Computed values

Calculations on the reaction Si-N + HCl → Si-Cl + H-N of one molecule with one Si-N bond in amorphous Si4O5N2 (at one 1.62 Å bond picked for a low transition state, with the attacked Si bonded to 4 N, and the leaving N to 2 Si at an angle of 142° to the bond) with r2SCAN+rVV10 (remark: not checked against measurements; a learned potential made the glass) yield an energy of the pre-reaction complex relative to the gas-phase molecule and the bare glass of -0.45 eV.

With rev-vdW-DF2 on r2SCAN+rVV10 geometries, we obtain for the reaction Ge-Se + HF → Ge-F + H-Se of one molecule with one Ge-Se bond in GeSe2 glass (a single 2.4 Å bond, picked for its low product energy, between the attacked Ge (bound to 4 Se) and the leaving Se (bound to 2 Ge, bond angle 79°)) (remark: not checked against measurements; a learned potential made the glass) an energy of the pre-reaction complex relative to the gas-phase molecule and the bare glass of -0.34 eV.

Calculations on the reaction Si-O + NH3 → Si-NH2 + H-O of one molecule with one Si-O bond in borosilicate glass with four B to 15 Si (modelled as Si30B8O72) (at one 1.61 Å bond picked as typical, with the attacked Si bonded to 4 O, and the leaving O to 2 Si at an angle of 153° to the bond) with rev-vdW-DF2 on r2SCAN+rVV10 geometries (remark: not checked against measurements; the glass is a bond-switching model; other bonds change too) yield an energy of the pre-reaction complex relative to the gas-phase molecule and the bare glass of -0.67 eV.

Calculations on the reaction Ti-O + NH3 → Ti-NH2 + H-O of one molecule with one Ti-O bond in SrTiO3 glass (at one 1.92 Å bond picked as typical, with the attacked Ti bonded to 5 O, and the leaving O to 3 Ti and 2 Sr at angles of 84°, 92°, 102° and 114° to the bond) with r2SCAN+rVV10 (remark: not checked against measurements; a learned potential made the glass; other bonds change too; the search is unsure in glasses with a metal) yield an energy of the pre-reaction complex relative to the gas-phase molecule and the bare glass of 0.88 eV.

Calculations on the reaction P=O + H2 → P(H)-OH of one molecule with one P=O bond in BPSG dielectric containing three boron and two phosphorus atoms per 14 silicon atoms (represented by Si28B6P4O75) (at one 1.46 Å bond picked for a low transition state, with the attacked P bonded to O at 1.46, O at 1.55, O at 1.57 and O at 1.57 Å, and the double bond's O to 1 P) with rev-vdW-DF2 on r2SCAN+rVV10 geometries (remark: not checked against measurements; the glass is a bond-switching model) yield an energy of the pre-reaction complex relative to the gas-phase molecule and the bare glass of 0.28 eV.

Calculations on the reaction Al-O + H2 → Al-H + H-O of one molecule with one Al-O bond in Zr2Al2O7 glass (at one 1.81 Å bond between the attacked Al (bonded to 5 O) and the leaving O (bonded to 1 Al and 2 Zr, at 101° and 125° to the bond), selected for its low transition state) with r2SCAN+rVV10 (remark: not checked against measurements; a learned potential made the glass; the search is unsure in glasses with a metal) yield an energy of the pre-reaction complex relative to the gas-phase molecule and the bare glass of 0.58 eV.

Calculations on the reaction Al-O + NH3 → Al-NH2 + H-O of one molecule with one Al-O bond in amorphous Al2SiO5 (at one 1.7 Å bond picked for a low transition state, with the attacked Al bonded to 4 O, and the leaving O to 2 Al at an angle of 126° to the bond) with r2SCAN on r2SCAN+rVV10 geometries (remark: not checked against measurements; a learned potential made the glass; other bonds change too; the search is unsure in glasses with a metal) yield an energy of the pre-reaction complex relative to the gas-phase molecule and the bare glass of -0.63 eV.

With rev-vdW-DF2 on r2SCAN+rVV10 geometries, we obtain for the reaction Nb-O + CH3OH → Nb-OCH3 + H-O of one molecule with one Nb-O bond in Nb2O5 glass (for one representative 1.83 Å Nb–O bond, attacked Nb coordinated by 5 O, leaving O by 2 Nb, Nb–O–Nb angle 136°) (remark: not checked against measurements; a learned potential made the glass; other bonds change too; the search is unsure in glasses with a metal; includes a lasting rearrangement of the glass) an energy of the pre-reaction complex relative to the gas-phase molecule and the bare glass of -0.29 eV.

Calculations on the reaction Si-CH3 + H2S → Si-SH + CH4 of one molecule with one Si-CH3 bond in Si22C22O33H66 model of organosilicate glass (SiCOH) with a methyl-to-silicon ratio of 1 (one site picked for a low-lying TS, d(Si–C) = 1.85 Å, attacked Si bound to 2 O + 2 C, leaving C to 3 H + 1 Si, ∠Si–C–X = 111°, 111°, 113°) with r2SCAN+rVV10 (remark: not checked against measurements; the glass is a bond-switching model) yield an energy of the pre-reaction complex relative to the gas-phase molecule and the bare glass of -0.36 eV.

Calculations on the reaction Mg-O + NH3 → Mg-NH2 + H-O of one molecule with one Mg-O bond in MgSiO3 glass (one representative site: d(Mg–O) = 1.96 Å, attacked Mg neighbors 4 O, leaving O neighbors 1 Si + 3 Mg, ∠Mg–O–X = 90°, 95°, 156° from this bond) with r2SCAN on r2SCAN+rVV10 geometries (remark: not checked against measurements; a learned potential made the glass; other bonds change too; the search is unsure in glasses with a metal) yield an energy of the pre-reaction complex relative to the gas-phase molecule and the bare glass of 1.01 eV.

Calculations on the reaction Si-CH3 + HBr → Si-Br + CH4 of one molecule with one Si-CH3 bond in amorphous porous organosilicate (SiCOH) with a 2:3 molar ratio of methyl groups to silicon (Si27C18O45H54 structural model) (representative scissile bond of 1.84 Å, attacked Si center bearing 3 O and 1 C, departing C bearing 3 H and 1 Si, angled 110°, 110° and 112° from that bond) with r2SCAN on r2SCAN+rVV10 geometries (remark: not checked against measurements; the glass is a bond-switching model) yield an energy of the pre-reaction complex relative to the gas-phase molecule and the bare glass of -0.16 eV.

Calculations on the reaction Si-C + HCl → Si-Cl + H-C of one molecule with one Si-C bond in SiCO glass without hydrogen (carbon content 9 at.%, represented by Si42C10O64) (at a 1.89 Å scissile bond chosen as representative, where the attacked silicon has 2 O and 2 C ligands and the leaving carbon binds 4 Si, its other bonds at 82°, 112° and 120° to this one) with PBE0-D3(BJ) on r2SCAN+rVV10 geometries (remark: not checked against measurements; the glass is a bond-switching model) yield an energy of the pre-reaction complex relative to the gas-phase molecule and the bare glass of -0.43 eV.